{"formula": "Zn3SSe2", "sg": "#156", "case": "(11-20) slab, t_film = 4.0 Å", "xc": "HSE06@PBE", "calculated Eg (direct) [eV]": 3.550}
{"formula": "HfZrSn2Te8", "case": "isolated sheet", "xc": "LDA", "calculated energy band gap [eV]": 0.00}
{"formula": "BiSb3Se2S4", "sg": "#6", "xc": "LDA", "remark": "doubtful: the gap is so narrow that the bands may be crossed or inverted", "calculated energy band gap [eV]": 0.09}
{"formula": "Ag4LiZn3", "sg": "#229", "xc": "PET-OMat-S (machine-learned potential)", "Hill-averaged shear modulus GH [GPa]": 21.25, "E_VRH [GPa]": 58.38, "maximum zone-centre vibrational frequency of the computational cell [1/cm]": 324.5, "excess enthalpy over a mechanical mixture of Pm-3m AgZn and Pm-3m AgLi [meV per atom]": -36.46, "VRH Poisson's ratio": 0.373}
{"formula": "MoTe2 (molybdenum ditelluride)", "case": "isolated sheet", "xc": "r2SCAN", "valence band maximum below the vacuum level [eV]": 5.05}
{"formula": "ordered Si0.5Ge0.25Sn0.25", "sg": "#115", "case": "neutral antisite Si on the Sn sublattice, supercell of 32 atoms", "xc": "HSE06@PBE", "calculated maximum bandgap in the neighbourhood of the Fermi energy [eV]": 0.694, "calculated highest occupied to lowest unoccupied eigenvalue gap [eV]": 0.694}
{"formula": "YLuSi2O7", "sg": "#5", "case": "N incorporated on the O sublattice (site 3 of 4), doped with 14.3% nitrogen", "xc": "revPBE", "calculated maximum bandgap in the neighbourhood of the Fermi energy [eV]": 3.442, "calculated highest occupied to lowest unoccupied eigenvalue gap [eV]": 0.667}
{"formula": "PbF2 (lead fluoride)", "sg": "#92", "experiment": "PbF2 (phase not stated): density = 8.37 g/cm³ (given as specific gravity)", "xc": "r2SCAN", "length of lattice vector a [Å]": 5.109, "c [Å]": 8.109, "crystal density [g/cm3]": 7.694, "mean NN distance [Å]": 2.326, "smallest interatomic separation [Å]": 2.326}
{"formula": "LaNiBN", "sg": "#129", "case": "(1 0 0) slab, t_film = 3.8 Å", "xc": "r2SCAN", "electronic density of states near the Fermi level (within about 0.2 eV) [states/eV per atom]": 0.552}
{"formula": "SnGe3Se2Te2", "sg": "#8", "xc": "PBEsol", "mean atomic volume [Å3/atom]": 25.2}
{"formula": "orthorhombic TiNiSi", "sg": "#62", "case": "(1 0 0) slab, t_film = 12.2 Å", "xc": "PBE", "electronic density of states near the Fermi level (within about 0.2 eV) [states/eV per atom]": 0.563}
{"formula": "PdPt3Ge4", "sg": "#6", "xc": "PBEsol", "mean atomic volume [Å3/atom]": 16.1}
{"formula": "InAl4Sb5", "sg": "R3m", "xc": "PBEsol", "remark": "doubtful", "average electron effective mass [mₑ]": 0.16}
{"formula": "ScSbSe2Te", "sg": "#160", "case": "isolated sheet, 2L", "xc": "LDA", "remark": "doubtful", "conduction band minimum below the vacuum level [eV]": 5.79}
{"formula": "ordered Sn0.5Si0.5O2", "sg": "#4", "xc": "PBEsol", "mean atomic volume [Å3/atom]": 14.7}
{"formula": "ordered In1.5Al0.5O3", "sg": "#146", "case": "Zn incorporated on the Al sublattice, 1-in-4 replacement", "xc": "PBE", "length of lattice vector a [Å]": 5.417, "c [Å]": 14.36, "average distance from the dopant site to its 6 nearest neighbors [Å]": 2.112, "volumetric strain based on volume per atom [%]": 1.627}